Computed values

4H-silicon carbide, carbon divacancy (V_C–V_C), first defect on the hexagonal (h) and second on the cubic (k) C site, net magnetic moment 0 μB when the charge is +2 and 1 μB when it is +1
functional: DD-r²SCAN + one-dimensional multiphonon theory with HSE06 coupling
remark: such values missed their lab check badly, and real capture can be far faster
hole capture cross-section σp at 300 K via direct multiphonon emission, defect charge q = +1 before capture: 3.3e-20 cm²

monoclinic hafnium oxide [No. 14], oxygen vacancy (V_O), 4-fold Hf-coordinated O site, mean distance 2.20 Å, total magnetic moment 1 μB for q = +1 and 0 μB for q = 0, metastable configuration for q = +1
functional: HSE06 + one-dimensional multiphonon theory
remark: other routes probably dominate; such values missed their lab check badly, and real capture can be far faster
direct NMP electron capture cross section, 300 K, charge state +1: 6.5e-17 cm²
direct NMP electron capture cross section, 150 K, charge state +1: 2.7e-17 cm²
direct NMP electron capture cross section, 450 K, charge state +1: 1.7e-16 cm²
electron capture coefficient Cn at 300 K by direct multiphonon capture, initial charge state +1: 6.1e-10 cm³/s
thermal activation energy of σn near 300 K, electron capture at q = +1: 0.05 eV

alpha-gallium nitride, complex of a nitrogen vacancy and scandium replacing gallium (V_N–Sc_Ga), spin state with total moment 0 μB for defect charge +3 and 1 μB for defect charge +2, metastable form of the defect at charge +2
functional: HSE06 + one-dimensional multiphonon theory
remark: the pair isn't bound at some charges; one vibration describes it poorly; other routes probably dominate; the repulsion is overstated; such values missed their lab check badly, and real capture can be far faster
hole capture cross-section σp at 300 K via direct multiphonon emission, defect charge q = +2 before capture: 1.2e-23 cm²
hole capture cross-section σp at 450 K via direct multiphonon emission, defect charge q = +2 before capture: 2.2e-22 cm²
Cp (300 K, direct multiphonon capture, defect charge q = +2 before capture): 1.2e-16 cm³/s
local Arrhenius activation energy of the cross-section for capturing a hole at charge +2, near 300 K: 0.21 eV

beta-silicon nitride [No. 176], yttrium replacing silicon (Y_Si), spin state with total moment 1 μB for defect charge -2 and 0 μB for defect charge -3, metastable form of the defect at charge -2
functional: HSE06 + one-dimensional multiphonon theory
remark: one charge is never the lowest (negative U); the repulsion is overstated; such values missed their lab check badly, and real capture can be far faster
direct NMP electron capture cross section, 300 K, charge state -2: 1.5e-22 cm²
direct NMP electron capture cross section, 450 K, charge state -2: 4.9e-21 cm²
electron capture coefficient Cn at 300 K by direct multiphonon capture, initial charge state -2: 2e-15 cm³/s
thermal activation energy of σn near 300 K, electron capture at q = -2: 0.25 eV

diamond cubic silicon [No. 227], titanium in an interstitial position (Ti_i), total magnetization (μB): 2 for q = +2, 3 for q = +1
functional: HISS + one-dimensional multiphonon theory with HSE06 coupling
remark: this level is far from its measurements; from an extrapolated curve; depends on where the coupling is taken; such values missed their lab check badly, and real capture can be far faster
hole capture cross-section σp at 300 K via direct multiphonon emission, defect charge q = +1 before capture: 4.3e-20 cm²